[TASK] V_As + H near the Al2O3/In0.5Ga0.5As(001) interface with cation termination, distance into In0.5Ga0.5As from interface 1: 2.0 Å (upper cation-terminated (001) face of In0.5Ga0.5As, Al2O3 overlayer) (remark: one site in one model; one charge is only metastable; the passivant doesn't stay bonded at the defect; includes a wider rearrangement of the stack; its depth differs with its charge; the same calculation in HSE06 missed its lab check): thermodynamic charge transition level ε(+4/+2) referenced to the In0.5Ga0.5As valence band maximum = -0.56 eV, thermodynamic charge transition level ε(+2/0) referenced to the In0.5Ga0.5As valence band maximum = -0.16 eV, thermodynamic charge transition level ε(+1/0) referenced to the In0.5Ga0.5As valence band maximum = -0.62 eV